formula, space group, system, method, total spin-up minus spin-down population of the Mg atoms [electrons], total spin-up minus spin-down population of the O atoms [electrons], total spin-up minus spin-down population of the V atoms [electrons]
MgO, Fm-3m, "vanadium (V, which isn't a vacancy) on Mg's site, charge 0, spin 3/2, about Oh symmetry", PBEsol on HSE06 geometries, 0.08, 0.33, 2.58